S_O–Sn_Ga in beta-Ga2O3 was studied in HSE06 hybrid DFT (remark: S_O–Sn_Ga(+5) may not be converged; shallow levels aren't counted), where its highest stable charge equals 5 e.
Ca_Ga–Li_i in wurtzite GaN in P63mc was studied in HSE06 hybrid DFT (remark: shallow levels aren't counted), where its highest stable charge equals 1 e and its lowest stable charge equals 0 e.
Ti_Hf–O_i in monoclinic HfO2 in P21/c was studied in HSE06 hybrid DFT (remark: shallow levels aren't counted), where its highest stable charge equals 2 e and its lowest stable charge equals -4 e.
Within HSE06 hybrid DFT, Sn_In–v_P in ZB InP (remark: shallow levels aren't counted) is found to have a highest stable charge of 2 e and a lowest stable charge of 0 e.